First-principles data

When EtOH adsorbed on bare Ti(0001) (coverage 0.84 per nm², intact) is calculated with vdW-DF2 (remark: at best metastable, as a reacted form is lower in r2SCAN+rVV10), the shortest O_ads–Ti_surf bond distance is 2.37 angstrom. We ran rev-vdW-DF2 on adsorbed CH3CH(CH3)OH on Si–Ti-terminated C54-TiSi2(131) (lattice constants ordered a < b < c) and found that its smallest bond length between O of the adsorbate and Ti of the surface is 2.09 angstrom, its C–C bond length in the adsorbate is 1.51 angstrom and its C–O bond length in the adsorbate is 1.48 angstrom.